Calculated properties

compound, space group, method, ρ(T = 600 K) calculated within DMFT [uOhm cm], "S (DMFT, 600 K) [μV/K]"
cubic Mn₃Co₂₀B₆, "Fm3̄m, no. 225", "r2SCAN+DMFT at 600 K with a fixed double counting, paramagnetic, with an assumed rate for phonons", 90, -1